Q: What does rev-vdW-DF2 give for Si$_{2}$Cl$_{6}$ adsorbed on the Si-terminated Mo$_{5}$Si$_{3}$(110) surface?
A: The adsorption zero-point energy difference, adsorbed minus free state is 0.02 eV, the total net Bader charge summed over the adsorbate atoms is -0.07 e, the adsorption-induced work function change at a coverage of one adsorbate per 1.01 nm² is -0.10 eV and the highest harmonic vibrational frequency of the adsorbate is 590 cm-1.

Task: estimate the LDA result for monoclinic HfO$_{2}$ (P21/c) alloyed with Sn at 3.12% of the metal sites (fully relaxed, single Hf$_{31}$SnO$_{64}$ SQS).
Answer: tr(ε^S)/3 (static, relative) 17.4, minimum principal value of the static relative permittivity tensor at fixed strain 14.2, intermediate principal static κ at fixed strain 18.0 and largest principal static ε$_{r}$ at constant strain 20.0

Task: estimate the r2SCAN+rVV10 result for polar orthorhombic (Pca21) Hf0.5Zr0.5O2 with La on 12.5% of the cation sites and compensating vacancies on 3.12% of the O sites ((111) film at 0% biaxial strain, one quasi-random Hf14Zr14La4O62 cell) (remark: not checked against measurements).
Answer: a 5.274 Å, unit-cell dimension along the b axis 5.125 Å and lattice constant c 5.171 Å

Q: What does CCSD(T)//ωB97X-D3(BJ) give for gaseous CH2FCF3 (name: 1,1,1,2-tetrafluoroethane) (remark: not checked against measurements; the ion is at best metastable)?
A: The electron affinity (adiabatic, anion much stretched) is -0.66 eV and the vertical detachment energy of the anion (strongly elongated geometry) is 2.52 eV.

Q: What does r2SCAN on HSE06 geometries give for Zn on In's site in InGaZnO4 [P2/m] (Ga and Zn ordered in rows, charge +1, spin 1, on the In site with 6 O at a mean 2.19 Å, about Cs symmetry, nucleus: In with 6 O at 2.15 to 2.24 Å, 2.24 Å from the atom with the most spin, mean of 2 alike)?
A: The NQCC of ¹¹⁵In is 141 MHz and the ∫(ρ↑ − ρ↓) dV over the atom's Voronoi cell is -0.003 electrons.

Task: estimate the RPBE result for the migration of a lattice Pd atom into a neighboring V_Pd site in PdSi [Pnma] (jump distance 2.91 Å, fractional displacement (-0.01, -0.5, -0.38)) (remark: not checked against measurements).
Answer: migration barrier 1.41 eV

Task: estimate the r2SCAN ΔSCF on r2SCAN+rVV10 geometries result for a Hf atom (in Cl3Hf; bonded to 3 Cl, and to 3 O of the surface) of the adsorbed product of the step O-H* + HfCl4 → O-HfCl3* + HCl on (-111)-oriented monoclinic HfO$_{2}$ after surface hydroxylation (2.3 × 10¹⁴ terminal and 2.3 × 10¹⁴ bridging OH groups/cm²) (adsorption density 0.76 nm⁻²) (remark: not checked against measurements; the product may have lower forms; less sure for a transition metal in a compound).
Answer: E$_{B}$(Hf 4f7/2) − E$_{B}$(Hf 4f7/2 of Hf bonded to 4 Cl in gas-phase HfCl$_{4}$) -2.29 eV, initial-state term of ΔE$_{B}$(Hf 4f7/2) relative to Hf attached to 4 Cl in HfCl$_{4}$ gas -1.12 eV and final-state term of ΔBE(Hf 4f7/2) vs. gas-phase HfCl$_{4}$ (reference Hf bonded to 4 Cl) -1.17 eV

Task: estimate the optB88-vdW//rev-vdW-DF2 result for the H-transfer step from adsorbed CH$_{3}$CHCHC(CH$_{3}$)O to the Mo(110) surface, CH$_{3}$CHCHC(CH$_{3}$)O* → CH$_{3}$CCHC(CH$_{3}$)O* + H* (remark: the same calculation in rev-vdW-DF2 missed its lab check).
Answer: activation barrier relative to the adsorbed reactant 0.36 eV and transition-state level on the energy profile, with the gas-phase reactant as zero -2.60 eV

Q: What does r2SCAN give for a Zn atom (neighbours O at 1.96, 2.01 and 2.06 Å; nearest metal Zn at 2.77 Å; 3.25 Å from the defect) with the most spin in its sphere at an O vacancy holding one H (charge 0; as H on metal; the missing O was bonded to 4 Zn; nearest metals Zn at 1.8 Å, Zn at 1.8 Å, Zn at 2.2 Å, Zn at 2.7 Å and Zn at 3.3 Å) in Ga-Zn-O in the amorphous phase (Ga:Zn at. ratio 1:5) (remark: a learned potential made the glass; it may ionize in a larger cell; this form is never the stable one in HSE06)?
A: The s-orbital spin population in the atom's PAW sphere is 0.084 electrons, the l = 1 projected spin population in the atom's PAW augmentation sphere is 0.059 electrons and the d spin density integrated over the atom's PAW sphere is 0.004 electrons.

Task: estimate the transition-state theory on optB88-vdW//r2SCAN+rVV10 result for bis(cyclopentadienyl)ruthenium adsorbed on a full inhibitor layer of acetylacetone (enol) (bound by Hacac + NH2* → C5H7O2* + NH3; 3.4 per nm²), less one molecule per cell, on amorphous Si3N4 with 4.3 NH2 and 4.3 NH per nm² (1.16 nm² cell, gas at 10 Pa) (remark: not checked against measurements; one patch of a glass that a learned potential made; the slab has a lower form; with estimated vibrations).
Answer: log10 of the equilibrium fractional coverage of the molecular (non-dissociated) precursor state at 250 °C, ignoring its reactions -4.5

Q: What does ωB97M(2)//PBE0-D3(BJ) give for the gas-phase reaction WO2(OH)2 → WO2(OH) + OH (remark: not checked against measurements)?
A: The bond dissociation energy at 298 K (as an enthalpy) is 493.0 kJ/mol.

Q: What does r2SCAN give for Lu-doped ZnO (P63mc, 6.25% of Zn sites substituted, 2.6×10²¹ cm⁻³) (periodically repeated neutral dopants, lattice constants fixed at the undoped r2SCAN values) (remark: not checked against measurements)?
A: The difference in Fermi level depth in the conduction band (with SOC minus without, undoped host, rigid bands, equal electron count) is 0.000 eV.

Task: estimate the B2GP-PLYP-D3(BJ)//ωB97X-D3(BJ) result for the gas-phase dissociative ionization e⁻ + HSO2 → S(O)H⁺ + O + 2 e⁻ (remark: not checked against measurements).
Answer: 0 K thermochemical threshold energy 13.73 eV

Q: What does ωB97M-V//ωB97X-D3(BJ) give for the gas-phase dissociation LaI2 → LaI + I (remark: not checked against measurements; includes a large, rough spin-orbit shift; a ground state's spin is unsure; spin-contaminated)?
A: The BDE(0 K) is 3.67 eV.

Q: What does PBEsol give for amorphous Cu$_{65}$P$_{35}$ (a-Cu$_{65}$P$_{35}$) (melt-quench model) (remark: a learned potential made the glass)?
A: The typical P–P NN distance is 2.24 Å, the characteristic distance from P to its nearest Cu neighbour is 2.24 Å and the typical Cu–Cu NN distance is 2.50 Å.

Task: estimate the rev-vdW-DF2 result for the elementary step acac* + N2H4* -> Hacac* + NH2NH* on the Rh(111) surface (Hacac: acetylacetone (enol), acac: acetylacetonate) (remark: this method missed its lab check; a lower minimum lies just before the saddle).
Answer: reaction barrier referenced to the separately adsorbed reactants 0.26 eV

Q: What does rev-vdW-DF2 give for the N-transfer step from adsorbed NH$_{2}$N to the Ru(10-11) surface, NH$_{2}$N* → NH$_{2}$* + N*?
A: The r‡(N–N), breaking bond is 1.90 Å, the imaginary frequency of the transition state (magnitude, rigid slab) is 437 cm-1, the net adsorbate charge at the transition state from Bader analysis is -0.73 e and the ΔE$_{ZPE}$‡ for the forward reaction is -0.05 eV.

Q: What does optB88-vdW//rev-vdW-DF2 give for the reaction SiF$_{2}$I$_{2}$* → SiF$_{2}$I* + I* on Ru/Si-terminated CsCl-type RuSi(110) (remark: not checked against measurements; an adsorbed state has a lower form, perhaps behind a barrier)?
A: The surface reaction energy ΔE, each adsorbate in its own cell is -1.84 eV.

Task: estimate the r2SCAN+rVV10 result for a loss peak (mostly the O-H stretch of weakly hydrogen-bonded OH bonded to Si) in the infrared difference spectrum (after less before, reacting groups only, field normal to the surface, 20 cm-1 line width) of the step O-HfCl3* + H2S → O-HfCl2(SH)* + HCl (earlier: HfCl4 binds at O-H and loses Cl as HCl) on SiO$_{2}$(101) (α-cristobalite, 4.9 single silanols/nm²) (in-plane cell area of 1.6 nm²) (remark: not checked against measurements; the product may have lower forms).
Answer: I$_{IR}$ lost per cell (one line of equal height) 110 km/mol

Q: What does ωB97M-V/SMD//B3LYP-D4 give for the oxidation of the Ge–Si bond in the SiGe cluster model Ge(OH)$_{3}$-SiH$_{3}$ by HO$_{2}$⁻ in water (multistep oxidation in 1 M etchant with 3 extra explicit solvent waters) (remark: this method missed its lab check; the change with temperature is unreliable; ωB97M-V's barriers for Ge and SiGe are far above those from measured etch rates)?
A: The ΔG‡ at 80 °C (maximum rise in G from the reactants or any prior minimum) is 78.9 kJ/mol and the base-10 logarithm of the per-bond Eyring rate in s⁻¹ at 80 °C and an etchant concentration of 1 mol L⁻¹ is 1.2.

Task: estimate the r2SCAN on r2SCAN+rVV10 geometries result for a vacuum-separated ZrO$_{2}$ (111) slab containing 5 cation layers and constructed from the monoclinic structure (space group P21/c) (double-sided H$_{2}$O adsorption, 3 per side per 49 Å² cell) (remark: not checked against measurements).
Answer: energy with respect to the bulk monoclinic (P21/c) phase and isolated H$_{2}$O at 0 K 10.0 meV per cation

Q: What does r2SCAN give for B on Si's site next to interstitial C in 4H-SiC [P63mc] (4H polytype, charge +1, on the Si site with 4 C at 1.88 to 1.89 Å) (remark: such values missed their lab check)?
A: The C 1s XPS binding energy shift from the pristine host (initial-state approximation, one atom 0.7 Å away from the defect center) is 2.83 eV, the C 1s XPS binding energy shift from the pristine host (initial-state approximation, one atom 1.8 Å away from the defect center) is 1.60 eV, the mean C 1s BE shift vs. defect-free bulk in the initial-state approximation (2 atoms 1.9 Å from the defect centre, lower-valued of 2 groups at this distance) is 0.62 eV, the initial-state C 1s core-level binding energy shift relative to the pristine crystal for an atom 1.9 Å from the defect center (higher value of 2 inequivalent site types at that distance) is 1.58 eV, the C 1s XPS binding energy shift from the pristine host (initial-state approximation, one atom 3.1 Å away from the defect center) is 0.42 eV and the C 1s XPS binding energy shift from the pristine host (initial-state approximation, one atom 3.7 Å away from the defect center) is 0.26 eV.

Q: What does transition-state theory with Eckart tunneling on r2SCAN-D4//ωB97X-D3(BJ) give for the homogeneous gas-phase silylation step Ga(C$_{2}$H$_{5}$)$_{3}$ + Si$_{2}$H$_{6}$ → Ga(C$_{2}$H$_{5}$)$_{2}$(SiH$_{3}$) + SiH$_{3}$CH$_{2}$CH$_{3}$ (remark: not checked against measurements)?
A: The log10(k$_{∞}$/cm³ molecule⁻¹ s⁻¹) at 100 °C is -31.2, the log10(k$_{∞}$/cm³ molecule⁻¹ s⁻¹) at 200 °C is -27.8, the log10(k$_{∞}$/cm³ molecule⁻¹ s⁻¹) at 300 °C is -25.6 and the log10(k$_{∞}$/cm³ molecule⁻¹ s⁻¹) at 400 °C is -24.0.

Q: What does CCSD(T)//ωB97X-D3(BJ) give for the MoCl(OH)⁺ + O + 2e⁻ channel in electron ionization of gaseous MoOCl(OH) (remark: not checked against measurements; some of this molecule's thresholds have a large triples correction)?
A: The 0 K thermochemical threshold energy is 14.67 eV.

Q: What does PBEsol + non-self-consistent spin-orbit coupling on rescaled r2SCAN geometries give for a free-standing 1.09 nm diameter [110] nanowire of Ta [Im-3m] (24 atoms per repeat, 300 K, current along the wire) (remark: not checked against measurements; functionals differ widely on its moments)?
A: The G$_{ball}$ is 10.0 G₀, the ballistic conductance normalised to cross-sectional area is 0.850 ×10¹⁵ S/m², the per-area ballistic conductance ratio (G/A)/(G/A)_bulk is 0.471 and the CRTA conductivity divided by the bulk value at identical τ is 0.231.

Task: estimate the PBE0-D3(BJ)/SMD//B3LYP-D4 with 12 explicit outer waters result for the aqueous half-reaction [Cu(C2F3O2)(H2O)5]⁺ + e⁻ ⇌ [Cu(C2F3O2)(H2O)3] + 2 H2O (ligand, in any protonation state: trifluoroacetate) (remark: the method's mean absolute error on like measurements is 0.19 V).
Answer: standard electrode potential relative to the standard hydrogen electrode (SHE) 0.25 V

Q: What does HSE06 + transition-state theory with r2SCAN prefactors give for an O vacancy in amorphous In-Ga oxide (In:Ga = 3:1) (mean over sites) (remark: a learned potential made the glass; not checked against measurements)?
A: The log₁₀ Γ$_{v}$ (Γ$_{v}$ in s⁻¹), minimum-barrier vacancy hop, charge +2, T = 100 °C is 6.2, the log₁₀ Γ$_{v}$ (Γ$_{v}$ in s⁻¹), minimum-barrier vacancy hop, charge +2, T = 250 °C is 8.1 and the log₁₀ Γ$_{v}$ (Γ$_{v}$ in s⁻¹), minimum-barrier vacancy hop, charge +2, T = 400 °C is 9.2.

Q: What does r2SCAN give for N on O's site in amorphous In-Zn oxide (In:Zn = 1:2) (at an O site originally bonded to In at 2.11 Å, In at 2.13 Å, In at 2.26 Å, In at 2.32 Å) (remark: a learned potential made the glass; not checked against measurements, and a related check on crystals missed; a single hole may be bound too weakly; one site in one model; includes a lasting rearrangement of the glass)?
A: The (+/0) thermodynamic transition level below the conduction band edge is 0.13 eV and the (+/0) thermodynamic transition level above the valence band edge is 0.83 eV.

Task: estimate the rev-vdW-DF2 result for the reaction CH3C* → CH2C* + H* on Si-terminated CoSi2(111) (remark: not checked against measurements).
Answer: surface reaction energy ΔE, each adsorbate in its own cell 0.05 eV

Q: What does B2GP-PLYP-D3(BJ)//ωB97X-D3(BJ) give for the MoF$_{3}$⁻ + NH$_{2}$ channel of dissociative attachment to MoF$_{3}$(NH$_{2}$) in the gas phase (remark: not checked against measurements; a ground state's spin is unsure)?
A: The 0 K thermochemical threshold energy is 1.70 eV.

Q: What does HISS give for interstitial H in amorphous Ga-Zn oxide (Ga:Zn = 1:1) (162-atom sample no. 8) (remark: a learned potential made the glass; not checked against measurements)?
A: The depth of the (+1/-1) level below the conduction band edge with each charge state at its most stable site and only the hydride counted at -1 is -0.19 eV and the +1/-1 transition level depth below the conduction band edge, from the global-minimum site of each charge state is -0.19 eV.

Task: estimate the PBE0-D3(BJ)/SMD//B3LYP-D4 result for the Si–N bond-breaking reaction between H$_{2}$SO$_{4}$ and Si(NH$_{2}$)$_{3}$-NH$_{2}$ (silicon nitride in the cluster approximation) under aqueous conditions (3 additional explicit water molecules, 1 M preassociated etchant, associative pathway) (remark: this method missed its lab check; the change with temperature is unreliable; ωB97M-V's Si-N barriers are far below those from measured etch rates).
Answer: log10(k$_{Eyring}$/s⁻¹) per bond at 80 °C with 1 mol/L pre-associated etchant 6.9 and log10(k$_{Eyring}$/s⁻¹) per bond at 160 °C with 1 mol/L pre-associated etchant 8.3